{"formula": "wurtzite Al₀.₈₆B₀.₁₄N(0001) film sandwiched between two W(111) electrodes under short-circuit boundary conditions", "case": "8 cation planes thick, ordered alloy with zigzag chains of the rarer cation, bcc W strained to fit the film, abrupt single-domain model, at the interface that the polarization points away from", "xc": "r2SCAN+rVV10", "remark": "not checked against measurements", "surface density of contacts between the film's Al and the electrode's W [per nm²]": 16.1, "minimum Al(film)–W(electrode) interatomic distance d_min [angstrom]": 2.85, "interatomic distance averaged over Al(film)···W(electrode) contacts [angstrom]": 2.98}
{"formula": "InP(110) (clean surface)", "case": "O atom (bonded to H and O, and to In of the surface) of intact adsorbed H2O2, adsorbed at a surface density of 0.68 × 10¹⁴ per cm²", "xc": "PBEsol ΔSCF on r2SCAN+rVV10 geometries", "remark": "not checked against measurements; at best metastable, as a reacted form is lower; less sure, as electrons probably drifted into a level that the hole pulls down", "O 1s XPS chemical shift vs. O bonded to both H and O in the free H₂O₂ molecule [eV]": -2.32}
{"formula": "amorphous In-Zn oxide (In:Zn = 1:5)", "case": "Zn atom (bonded to 4 O; 3.39 Å from the defect) at an O vacancy holding one H (charge +1; as H on metal; the missing O was bonded to 2 In and 2 Zn; nearest metals Zn at 2.0 Å, Zn at 2.0 Å, In at 2.2 Å, In at 2.9 Å and Zn at 3.2 Å)", "xc": "r2SCAN meta-GGA", "remark": "such values missed their lab check; a learned potential made the glass", "⁶⁷Zn NQCC (C_Q) [MHz]": 20.5, "quadrupolar asymmetry": 0.48}
{"formula": "ruthenia", "sg": "P4₂/mnm", "case": "one B atom captured by the Ru monovacancy", "xc": "r2SCAN+rVV10 on rescaled r2SCAN geometries", "remark": "not checked against measurements; run without spin, though r2SCAN would give the crystal moments", "base-10 logarithm of the number of vacancies per host atom needed to bind half of the boron atoms at 100 °C": -41.5, "base-10 logarithm of the number of vacancies per host atom needed to bind half of the boron atoms at 400 °C": -23.3, "base-10 logarithm of the number of vacancies per host atom needed to bind half of the boron atoms at 800 °C": -14.9}
{"formula": "interstitial F in amorphous Ga-Zn oxide (Ga:Zn = 2:1)", "case": "mean over sites", "xc": "HISS + transition-state theory with r2SCAN prefactors", "remark": "a learned potential made the glass; not checked against measurements; a lower hop is often missed; one hop doesn't show how mobile it is; leaves out hops that are too fast for the theory, which lowers the mean", "log10(rate/s⁻¹) of the lowest-barrier F hop to a new site, q = -1, T = 100 °C": 1.7, "log10(rate/s⁻¹) of the lowest-barrier F hop to a new site, q = -1, T = 250 °C": 4.8, "log10(rate/s⁻¹) of the lowest-barrier F hop to a new site, q = -1, T = 400 °C": 6.5}
{"formula": "Rh(CH₂CHCH₂)(CH₂CHCH)* → Rh(CH₂CHCH₂)* + CH₂CHCH* on I-precovered (3.0 nm⁻²) Al/Rh-terminated RhAl(110)", "case": "lateral cell area: 1.01 nm²", "xc": "harmonic transition-state theory on r2SCAN+rVV10//rev-vdW-DF2", "remark": "the same calculation in rev-vdW-DF2 missed its lab check on clean surfaces' barriers; the barrier may be too high, as the path starts above the reactants' lowest state; the saddle has no imaginary mode on a rigid slab; the barrier may be too low, as DFT didn't follow the whole path", "log10(k_f/s⁻¹) at 200 °C": -3.6, "log10(k_f/s⁻¹) at 300 °C": -0.6, "log10(k_f/s⁻¹) at 400 °C": 1.4, "log10(k_rev/s⁻¹) at 300 °C, per site at unit coverages": 0.3}
{"formula": "2H-moly disulfide", "case": "F-N pair (F_S–N_S), 2H polytype, at the measured lattice, charge 0, C3v symmetry, local vibrational mode: the 2nd highest of 3, 2-fold degenerate", "xc": "DFT (PBEsol)", "harmonic wavenumber [cm⁻¹]": 608}
{"formula": "O₂ as a molecular interstitial in an amorphous oxide with cation composition In:Zn = 1:2", "case": "at a site beside a void where it rests at charge 0 as a triplet O2 molecule, with O bonded to Zn at 2.25 Å, Zn at 2.41 Å, and O bonded to no metal, Fermi level at the conduction band minimum, against O2 gas", "xc": "HISS", "remark": "a learned potential made the glass; not checked against measurements, and a related check on crystals missed; without dispersion; one site in one model; includes a lasting rearrangement of the glass", "formation energy in charge state -1 [eV]": 0.24}
{"formula": "the reaction NO* → N* + O* on Al/Cu-terminated θ-CuAl2(101)", "xc": "harmonic transition-state theory on rev-vdW-DF2", "remark": "this method missed its lab check on barriers", "log10(k_f/s⁻¹) at 200 °C": 12.6, "log10(k_f/s⁻¹) at 300 °C": 12.7, "log10(k_f/s⁻¹) at 400 °C": 12.7}
{"formula": "molybdenum", "sg": "Im3̄m", "case": "iridium atoms randomly occupying molybdenum lattice sites, defect-to-lattice-site ratio 12.0:100, frozen ions, orientationally averaged", "xc": "r2SCAN + Kubo-Greenwood on PBEsol geometries", "residual resistivity ρ_0 [uOhm cm]": 40.2, "specific residual resistivity of the defects ρ_0/c [μΩ cm per % of sites]": 3.4}
{"formula": "amorphous In-Ga-Zn-O (In:Ga:Zn = 10:1:1)", "case": "O atom (bonded to 4 In; 3.46 Å from the defect) at an O vacancy (charge +2; the missing O was bonded to 2 In and 1 Zn; nearest metals Zn at 1.9 Å, In at 2.2 Å, In at 2.3 Å, In at 3.2 Å and In at 3.5 Å)", "xc": "r2SCAN meta-GGA", "remark": "such values missed their lab check; a learned potential made the glass", "¹⁷O C_Q [MHz]": 1.71, "quadrupolar asymmetry": 0.45}
{"formula": "bare wurtzite ZnO(10-10)", "case": "Al atom (in CH3Al; bonded to C, and to 3 O of the surface) of the adsorbed product of the step AlMe2* → AlMe* + Me* (earlier: AlMe3 monomer dissociates at its bond to Me), coverage 0.75 per nm²", "xc": "HSE06 ΔSCF on r2SCAN+rVV10 geometries", "remark": "not checked against measurements; the product may have lower forms", "Al 2p3/2 BE shift from Al bound to 3 C in gas-phase TMA [eV]": -1.00}
{"formula": "near-interface As vacancy at Al₂O₃ on As-terminated In₀.₅Ga₀.₅As(001)", "case": "3.8 Å deep in In₀.₅Ga₀.₅As, measured from interface 1 (upper As-terminated (001) face of In₀.₅Ga₀.₅As against Al₂O₃), 2 Ga + 2 In neighbours", "xc": "HSE06 hybrid DFT", "remark": "one site in one model; the defect moves or rebonds away from this site; includes a wider rearrangement of the stack; not converged with the cell's size; this method missed its lab check", "effective correlation energy U_eff at charge state -2 [eV]": -0.47}
{"formula": "second intermediate in the aqueous cleavage of the Ge-O bond of Ge(OH)3-OSiH3 (a cluster model of SiGe's oxide) by oxalic acid", "case": "3 further explicit waters, etchant at 1 mol/L, associative path; at this point: adduct", "xc": "B3LYP-D4/C-PCM", "Ge–O distance to the leaving group [angstrom]": 1.776}
{"formula": "Nb in place of one Si atom 5.1 Å below the Si-terminated PtSi(011) surface", "case": "axes b < a < c", "xc": "BEEF-vdW on rescaled rev-vdW-DF2 geometries", "remark": "the same calculation in rev-vdW-DF2 missed its lab check on pure metals", "formation energy of substitutional Nb on the Si site (referenced to the elemental solids) [eV]": 1.87}
{"formula": "bare Si(100), with buckled dimers (p(2×2))", "case": "one impact of a neutral 50 eV Kr atom, incident along the normal, on a line that passes 1.79 Å from Si at the top and 0.84 Å from Si 1.4 Å below the top, slab at 0 K, at the moment of the greatest force on the projectile", "xc": "r2SCAN molecular dynamics", "remark": "one trajectory, not a mean", "force F exerted on the projectile [eV/Å]": 25.8, "internuclear distance between the projectile and the closest Si atom [angstrom]": 1.74, "instantaneous penetration depth of the projectile from the topmost host atom (negative above it) [angstrom]": 0.32, "kinetic energy of the projectile [eV]": 30.69}